Simulation summary

Crystal	Case	Method	Remark	ΔE‡ from the separately adsorbed reactants [eV]
1,5-cyclooctadiene* + O* → cyclo[CH2CH2CHCHCH2CHCHCH]* + OH* over Ir(100)	cod: 1,5-cyclooctadiene	RPBE//rev-vdW-DF2	-	1.10
reaction Hf(N(CH3)2)4(NH2)* + H* → Hf(N(CH3)2)3(NH2)* + HN(CH3)2* on Hf/N-terminated HfN(100)	-	optB88-vdW//rev-vdW-DF2	the same calculation in rev-vdW-DF2 missed its lab check; a much lower path may exist	2.15
elementary step cyclo[CCHCH(O)CHCH]* + O* -> cyclo[CCCHCH(O)CH]* + OH* on the Rh(100) surface	-	rev-vdW-DF2	this method missed its lab check	1.16
surface reaction Zr(C2H5)Br3* + H* → ZrBr3* + C2H6* on D0₂₃-structured ZrAl3(110) terminated by Al	-	r²SCAN+rVV10//rev-vdW-DF2	the same calculation in rev-vdW-DF2 missed its lab check	0.82
the reaction Ni(tmeda)Cl* + Al(CH3)3Cl* → Ni(tmeda)(CH3)Cl* + Al(CH3)2Cl* on Al-terminated Ni2Al3(10-11)	tmeda: tetramethylethylenediamine	rev-vdW-DF2	this method missed its lab check	1.12
the reaction CH2CHCH2* + O* → CH2CCH2* + OH* on Pt(111)	-	optB88-vdW//rev-vdW-DF2	the same calculation in rev-vdW-DF2 missed its lab check	1.65
the reaction CHCHCHCHCCH* + O* → CHCCHCHCCH* + OH* on W(110)	-	rev-vdW-DF2	this method missed its lab check	1.71
reaction MoO2(acac)2* + O* → MoO2(acac)* + CH3C(O)2CHC(CH3)O* on Mo(321)	acac: acetylacetonate	optB88-vdW//rev-vdW-DF2	the same calculation in rev-vdW-DF2 missed its lab check; a lower path, on which other bonds change too, may exist; the barrier may be far too high, as the path may not begin at the reactant's lowest pose; only an estimate, as no saddle converged	2.25